Computed values

Mg2IrAl [P63/mmc]; DFT (r2SCAN); formation energy -0.56 eV/atom
YSc2N3 [P-3m1]; G0W0 with spin-orbit coupling; calculated band gap 1.05 eV